compound  space group  case  method  polarization contrast ratio of the wire grid at a wavelength of 193 nm [dB]  transmittance of the wire-grid polarizer at 193 nm [%]
tetragonal strontium dicarbide  -  -  Meep, on r2SCAN with the gap of HSE06  17.6  41
Au₃Pb  Pm3̄m, cubic  -  Meep, on r2SCAN  11.9  25
bct Sn  I4/mmm  -  Meep, on r2SCAN  1.5  31
BaPr2NiO5  Immm  -  Meep, on r2SCAN+U with the gap of HSE06  13.8  40
LiBC  P63/mmc  -  Meep, on r2SCAN with the gap of HSE06  15.8  35
Rb2PtC2  P-3m1  -  Meep, on r2SCAN with the gap of HSE06  14.4  31
stoiberite (Cu₅V₂O₁₀)  -  -  Meep, on r2SCAN+U with the gap of HSE06  36.6  27
3C-silicon carbide  F4̄3m, cubic  gap: HSE06, wavelength: 193, period: 100, width: 30, height: 300  Meep, on r2SCAN with the gap of HSE06  23.2  0.00
Ba2BiNbO6  R-3  -  Meep, on r2SCAN with the gap of HSE06  28.8  27
Lu₃NiRhIn₄  P6̄, hexagonal  -  Meep, on r2SCAN+rVV10  14.5  28
Cs₂Re₂S₅  R3̄c, rhombohedral  -  Meep, on r2SCAN+rVV10 with the gap of HSE06  31.6  30
Bi₃Te₂Se₂  C2/m, monoclinic  -  Meep, on r2SCAN  4.3  18